[PBE0-D3(BJ)] gaseous WCl(NH2)5: dipole moment of the molecule, μ = 4.09 D, HOMO level = -6.66 eV, computed energy difference between the LUMO and the HOMO = 4.60 eV, zero-point vibrational energy = 351.3 kJ/mol, standard-state entropy at 298 K = 428 J/(mol K), harmonic wavenumber of the most intense infrared absorption = 1531 cm^-1
[RPBE + defect scattering theory] tetragonal tantalum trialuminide in #139, interstitial C atom (C_{i}), D022 structure (remark: not checked against measurements; only the initial slope, as a whole at.% may add far less; may not be converged with the cell's size; spin-orbit coupling would change it): Δρ_0,avg/c in the dilute limit = 73.1 μΩ cm per at.%
[r²SCAN+rVV10] wurtzite GaN with Be on 6.25% of the cation sites and compensating vacancies on 2.08% of the N sites, stress-free, one quasi-random Ga45Be3N47 cell, single domain: frozen-ion piezoelectric stress coefficient e33 = -0.82 C/m2, internal-strain contribution to the piezoelectric constant e33 = 1.61 C/m2, elastic constant C33 without internal-strain relaxation = 457 GPa
[scalar-relativistic ωB97M-V] isolated Co⁰–Kr⁰ atom pair, lowest electronic state found, head-on collision, by centre-of-mass energy (remark: not checked against measurements): minimum approach distance at an energy of 1 eV = 2.234 Å, minimum approach distance at an energy of 3 eV = 1.861 Å, minimum approach distance at an energy of 10 eV = 1.550 Å, minimum approach distance at an energy of 30 eV = 1.293 Å, minimum approach distance at an energy of 100 eV = 1.019 Å, minimum approach distance at an energy of 300 eV = 0.801 Å
[PBEsol on HSE06 geometries] sapphire (aluminum(III) oxide), substitutional Mg on the Al site (Mg_{Al}), charge +1, spin 1, about C1 symmetry, nucleus: O with 3 Al at 1.86 to 2.04 Å, 6.18 Å from the atom with the most spin: isotropic ¹⁷O hyperfine constant A_iso = -10.9 MHz, anisotropic ¹⁷O hyperfine coupling constant b (A∥ = a + 2b) = -34.7 MHz, ¹⁷O C_Q = -6.90 MHz, net spin within the atom's Voronoi cell = 0.446 electrons
[r²SCAN ΔSCF on r²SCAN+rVV10 geometries] clean NiAl(110) surface, O atom (bonded to H and C) of intact adsorbed EtCOOH, coverage 1.08 per nm² (remark: not checked against measurements): core-level O 1s binding-energy shift (relative to O bonded to H and C in gaseous EtCOOH, after adding the adsorbate-free surface's work function) = -1.49 eV, initial-state part of the O 1s shift (relative to O bonded to H and C in gaseous EtCOOH, after adding the adsorbate-free surface's work function) = 1.59 eV, final-state (screening) part of the O 1s shift (relative to O bonded to H and C in gaseous EtCOOH, after adding the adsorbate-free surface's work function) = -3.08 eV
[RPBE on rescaled r²SCAN geometries] hexagonal Ti2AlC in #194, interstitial H atom (H_{i}), under 1 bar of H2, if no compound forms (remark: not checked against measurements): log₁₀ solubility of H (H/host atomic ratio) at 100 °C = -3.0, log₁₀ solubility of H (H/host atomic ratio) at 400 °C = -3.3, log₁₀ solubility of H (H/host atomic ratio) at 800 °C = -3.3
[PBEsol (partly with r²SCAN force constants) + T-matrix and Boltzmann transport] rhombohedral IGZO in #160, substitutional W on the In site (W_{In}), ordered model, charge +3, no free-carrier scattering, 1e20 defects/cm³, averaged over directions (remark: the same calculation in r2SCAN missed its lab check on dopants that give free carriers; the defect's scattering is probably a little low; the change in the bonds probably reaches beyond the atoms calculated; the real, disordered material conducts heat much less well): LTC at 300 K with a 20 nm boundary MFP = 4.13 W m-1 K-1, LTC at 300 K with a 100 nm boundary MFP = 6.29 W m-1 K-1, LTC at 300 K with a 1000 nm boundary MFP = 9.93 W m-1 K-1
[ωB97M-V//ωB97X-D3(BJ)] Ir(acac)(CO)2 + SiCl4 → IrCl(CO)2 + SiCl3OC(CH3)(CHC(CH3)(O)) (ligand exchange, gas phase), acac: acetylacetonate (remark: not checked against measurements): TS enthalpy at 298 K relative to separated reactants (singlet pathway, step 1 of 2) = 83.9 kJ/mol
[PBEsol] H/Si(001)-(2×1) (fully covered apart from the reacting sites), band of the bend of GeH bonded to Ge and two Si (2 modes per cell) at the reacting site after the step SbH3(g) → SbH2* + H* (at the two atoms of one dimer (bare Ge and bare Ge)), 2.4 nm² cell (remark: the product may have lower forms): ω_harm (intensity-weighted mean) = 540 cm^-1
[B2GP-PLYP-D3(BJ)//ωB97X-D3(BJ)] dissociative electron ionisation of an isolated HNSi molecule into NH⁺, atomic silicon and 2 outgoing electrons, parent molecule: iminosilylene (remark: not checked against measurements; a ground state's spin is unsure): 0 K thermochemical threshold energy = 19.98 eV
[r²SCAN] tetragonal rutile tin(IV) oxide, H–vacancy complex (H_{i}–V_{O}), charge +1, C2v symmetry, atom: the defect's H, with 3 Sn and 1 O as neighbours (remark: the H fills the vacancy): largest eigenvalue of the on-site force-constant matrix (all other atoms held fixed) = 4.11 eV/Å², self-force constant along the middle principal axis with the rest of the lattice frozen = 2.49 eV/Å², smallest eigenvalue of the on-site force-constant matrix with all other atoms held fixed = 2.28 eV/Å², E_ZP(H) − E_ZP(D) in the harmonic approximation = 48 meV
[B3LYP-D4/C-PCM] the transition state in the aqueous cleavage of the Ga-O bond of Ga(OH)2(H2O)-OSn(OH)3 (a cluster model of an oxide of In, Ga, Zn or Sn, such as IGZO or ITO) by water, 3 further explicit waters, in pure water, hydrolysis; at this point: Ga-O breaks: Ga–O(leaving group) distance = 2.465 Å, magnitude of the unstable-mode frequency = 44 cm^-1
[transition-state theory on ωB97M-V//r²SCAN+rVV10] a-SiO2 (4.1 OH/nm²), reaction O-[C3H9Si]* + Ru(EtCp)2 → O-Ru(EtCp)* + [C3H9Si]EtCp (Ru(EtCp)2 = bis(ethylcyclopentadienyl)ruthenium) at a full inhibitor layer of (dimethylamino)trimethylsilane (bound by SiMe3(NMe2) + H* → SiC3H9* + C2H7N; 2.8 per nm²), less one molecule per cell,, 1.45 nm² cell, gas at 10 Pa (remark: not checked against measurements; a higher saddle may lie on the way; from a constrained structure, not a true saddle; one patch of a glass that a learned potential made; the slab has a lower form; with estimated vibrations): lg(k/s⁻¹) for the reaction starting from the adsorbed state, 250 °C = -27.5
[PBEsol] hexagonal cobalt metal in #194, random distribution of interstitial carbon, 3.1 per 100 lattice sites, begun with parallel moments: mean absolute local magnetic moment = 1.47 μB, largest absolute magnetic moment on any atom = 1.67 μB
[LAK on r²SCAN geometries] amorphous Ga-Zn mixed oxide with a molar Ga-to-Zn ratio of 1:2, Zn atom (bonded to 4 O; 3.96 Å from the defect) at an O vacancy holding two H (charge 0; as two H on metals; the missing O was bonded to 2 Ga and 1 Zn; nearest metals Ga at 1.8 Å, Zn at 2.0 Å, Zn at 2.5 Å, Zn at 2.6 Å and Zn at 3.5 Å) (remark: such values missed their lab check; a learned potential made the glass; includes a lasting rearrangement of the glass): zinc-67 quadrupolar coupling C_Q = 30.8 MHz
[PBE0-D3(BJ)/SMD//B3LYP-D4] aqueous cleavage of the Si-O bond of Si(OH)3-OPO(OH)2 (a cluster model of phosphosilicate glass) by water (helped by H3PO4), 3 further explicit waters, etchant at 1 mol/L, associative path (remark: this method missed its lab check; in ωB97M-V/SMD it lies below a neighboring minimum, so is no barrier from that side): free energy of the hydrogen-transfer transition state TS2 with respect to the isolated reactants at 25 °C = 18.5 kJ/mol
[PBE0-D3(BJ)] the gas-phase reaction AsH2(OMe) → AsH + MeOH (remark: not checked against measurements; the products need a change of spin): single-step barrier height in enthalpy at 298 K = 206.0 kJ/mol, activation entropy ΔS‡ at T = 298 K and p = 1 bar for a single step = 6 J/(mol K)
[BEEF-vdW + harmonic transition-state theory on rescaled rev-vdW-DF2 geometries and vibrations] outward O diffusion at Cu(100), 1.7 O atoms/nm², from its most stable site 2.15 to 4.3 Å deep to that up to 2.15 Å deep: lg(k/s⁻¹) at 200 °C = 7.4, lg(k/s⁻¹) at 300 °C = 8.3, lg(k/s⁻¹) at 400 °C = 9.0
[HSE06] Ge dangling bond back-bonded to two Ge and one O near the Al2O3/Ge(001) interface, 0.2 Å into the Ge from interface 2, the lower (001) face of Ge against Al2O3 (remark: one site in one model; this method failed its lab check on Si and SiC): trap energy E_T − E_V for the +1/-1 transition, referenced to the Ge valence band = 0.25 eV, separation of the Ge conduction-band bottom from the +1/-1 charge-state transition level, E_CBM − ε = 0.41 eV, (+1/-1) charge transition level above the VBM of amorphous Al2O3 = 2.51 eV, E_CBM(a-Al2O3) − ε(+1/-1) = 2.93 eV
[HSE06 on r²SCAN geometries] InAs (F-43m) with Se on 6.25% of the As sites (1.1×10²¹ cm⁻³), periodic array of neutral dopants, at the undoped r2SCAN+rVV10 lattice, no spin-orbit coupling (remark: this method missed its lab check; the sampled k-points may miss some valleys): shift of the absorption edge to higher energy in the dopant-free host with the same number of extra electrons in jellium = 1.578 eV, optical effective mass for the same electron doping modelled by a uniform neutralising background instead of dopants = 0.248 m₀, bare plasma energy of the jellium-doped host at the same electron density = 2.49 eV
[PBEsol ΔSCF on r²SCAN geometries] 4H-carborundum, O–As complex (O_{i}–As_{Si}), 4H polytype, charge -1, on the Si site with 4 C at 1.88 to 1.89 Å, atom: C with 3 Si at 1.84 to 1.97 Å, 1 As at 1.94 Å and 1 O at 2.35 Å, 1.9 Å from the defect (remark: such values missed their lab check): C 1s binding energy shift with respect to the corresponding site in the pristine bulk = 0.01 eV, C 1s BE shift referenced to the mean over C sites in the pristine host = -0.01 eV
[PBEsol (partly with r²SCAN force constants) + T-matrix and Boltzmann transport] magnesium monoxide, substitutional Zn on the Mg site (Zn_{Mg}), neutral, 1e20 defects/cm³ (remark: the same calculation in r2SCAN missed its lab check): κ_lat at 300 K with the defects modeled as pure mass disorder = 46.2 W m-1 K-1, lattice thermal conductivity at 300 K with defect scattering from force-constant changes only = 52.5 W m-1 K-1
[HSE06] an O vacancy with added Cl near the interface of amorphous SiO2 on amorphous InGaZnO4, 1.2 Å into the amorphous InGaZnO4 from interface 2 (remark: one site in one model; shallow levels aren't counted): charge state stable throughout the band gap of amorphous InGaZnO4 = 1 e
[rev-vdW-DF2] W-on-S substitutional defect in unsupported monolayer 2H-WS2 subjected to 2% equibiaxial compression: most stable charge state for E_F at midgap = 0.00 e
[LDA on r²SCAN+rVV10 geometries] (Sc_Al)₂ complex at the 180° domain wall lying in the (21-30) plane of wurtzite AlN, an IDB* with a kink every 2½ cells, whose step moves those kinks, charge 0, defect at (0.333, 0.667, 0) and (-0.333, 0.333, -0.5) of the non-polar parent's cell, one defect per 82 Å² of wall (remark: not checked against measurements): overall energy barrier for the domain wall to pass the defect, easier direction = 1.183 eV, overall activation energy for the domain wall to cross the defect, harder direction = 1.183 eV, barrier to domain-wall motion in the defect-free reference, same wall area = 0.976 eV
[PBEsol ΔSCF on r²SCAN+rVV10 geometries] clean NiSi(010) surface (indexed in Pnma with b as the shortest axis), surface Si atom (bonded to 4 Ni and Si, and to Sn of the adsorbate; 0.1 Å above the adsorbate-free surface's top heavy atom) beside reacted SnCl4 (split into Cl2Sn (on Ni and Si) and 2 × Cl (on Si)), coverage 0.89 per nm² (remark: its lab check passed, but had no case like this; the thin slab distorts; the surface is metastable, as it has a lower form; other products may be lower): Si 2p3/2 XPS peak position on a Fermi-referenced binding-energy scale calibrated with one measured line = 99.16 eV, Si 2p3/2 BE shift from the substrate signal = -0.60 eV
[PBE0-D3(BJ)] gas-phase reaction SI → S + I (remark: not checked against measurements; spin-orbit coupling is treated only roughly): bond dissociation energy at 298 K (as an enthalpy) = 228.6 kJ/mol, ΔS_rxn at 298 K and 1 bar = 97 J/(mol K)
[transition-state theory with Eckart tunneling on PBE0-D3(BJ)//ωB97X-D3(BJ)] homogeneous gas reaction WBr5 + CH3 → WBr4 + CH3Br (abstraction route) (remark: not checked against measurements; overstated, as the saddle lies below the reactants; strong spin-orbit coupling is left out): log10 k at 100 °C (high-pressure limit, k in cm³ molecule⁻¹ s⁻¹) = -11.3, log10 k at 200 °C (high-pressure limit, k in cm³ molecule⁻¹ s⁻¹) = -11.6, log10 k at 300 °C (high-pressure limit, k in cm³ molecule⁻¹ s⁻¹) = -11.7, log10 k at 400 °C (high-pressure limit, k in cm³ molecule⁻¹ s⁻¹) = -11.8
[ωB97M-V//PBE0-D3(BJ)] gaseous FeI2: ground-spin-state multiplicity = 5
[transition-state theory on HSE06-D3(BJ)//r²SCAN+rVV10] NH2/NH-terminated amorphous Si3N4 (4.3 NH2/nm², 4.3 NH/nm²), reaction [C5H7O2]* + HfCp(OMe)3 → OMe* + [C5H7O2]Hf(C5H5)(OMe)2 (HfCp(OMe)3 = (cyclopentadienyl)trimethoxohafnium) at a full inhibitor layer of acetylacetone (enol) (bound by Hacac + NH2* → C5H7O2* + NH3; 3.4 per nm²), less one molecule per cell,, 1.16 nm² cell, gas at 10 Pa (remark: not checked against measurements; an unconfirmed saddle; its edge-sharing tetrahedra may be unusually reactive; one patch of a glass that a learned potential made; the slab has a lower form; with estimated vibrations): lg(r_net / s⁻¹) per site, competing pathways excluded, T = 150 °C = -32.0, lg(r_net / s⁻¹) per site, competing pathways excluded, T = 250 °C = -27.0, lg(r_net / s⁻¹) per site, competing pathways excluded, T = 350 °C = -23.6
[PBE0-D3(BJ)//ωB97X-D3(BJ)] gaseous W(OH)2, name: dihydroxotungsten (remark: the singlet is spin-contaminated, so the true gap is probably about twice this; a ground state's spin is unsure): ΔE_elec(singlet − triplet) = 0.25 eV